Calculated properties

* baddeleyite (ZrO₂), Zr-site Hf neighboring Zr-site Mg, charge -1, spin 1/2, about C1 symmetry, nucleus: Mg with 6 O at 2.02 to 2.24 Å, part of the defect, 2.18 Å from the atom with the most spin: HSE (remark: this charge is never the stable one) ²⁵Mg quadrupolar coupling constant C_Q 5.00 MHz, nuclear quadrupole coupling asymmetry η 0.14, spin-up minus spin-down electron count in the atom's Voronoi cell -0.004 electrons, N_s↑ − N_s↓ in the atom's PAW sphere -0.001 electrons, spin-up minus spin-down p occupation in the atom's PAW sphere -0.001 electrons
* MgO, Mg-site Ti neighboring a vacant Mg site, charge +1, spin 1/2, about Cs symmetry, nucleus: Mg with 6 O at 2.01 to 2.23 Å, 2.23 Å from the atom with the most spin: HSE (remark: HSE06, which gave the structure, may spread the hole too far) ²⁵Mg quadrupolar coupling constant C_Q 5.86 MHz, nuclear quadrupole coupling asymmetry η 0.01, spin-up minus spin-down electron count in the atom's Voronoi cell 0.007 electrons, N_s↑ − N_s↓ in the atom's PAW sphere -0.002 electrons, spin-up minus spin-down p occupation in the atom's PAW sphere 0.001 electrons, d contribution to the site's PAW-sphere spin magnetisation 0.002 electrons
* BN (F-43m), Mg on B's site next to a vacancy of N, charge -1, spin 1/2, about Cs symmetry, nucleus: Mg with 3 N at 1.93 to 1.95 Å, part of the defect, 2.28 Å from the atom with the most spin: PBEsol on HSE06 geometries ²⁵Mg quadrupolar coupling constant C_Q -10.9 MHz, spin-up minus spin-down electron count in the atom's Voronoi cell 0.082 electrons
* 4H-SiC, C-site B neighboring Si-site Mg, 4H polytype, charge -2, spin 1/2, on the quasi-cubic site of C and the quasi-cubic site of Si, about C3v symmetry, nucleus: Mg with 3 C at 2.07 Å and 1 B at 2.21 Å, part of the defect, 2.21 Å from the atom with the most spin: r²SCAN on HSE06 geometries ²⁵Mg quadrupolar coupling constant C_Q 15.5 MHz, spin-up minus spin-down electron count in the atom's Voronoi cell 0.109 electrons